[r2SCAN meta-GGA] orthorhombic YSc2N3 (yttrium scandium nitride) (Immm), uniaxial [100] strain of +1%: energy difference ΔE with respect to the unstrained lattice = 1.289 meV/atom, axial stress under uniaxial loading (tensile positive) = 3.520 GPa
[PET-OMat-S (machine-learned potential)] rhombohedral AlAs4Ga6P3 (R3m), +3% uniaxial deformation along [11-20], cell otherwise fixed: energy difference ΔE with respect to the unstrained lattice = 7.775 meV/atom, axial stress under uniaxial loading (tensile positive) = 3.591 GPa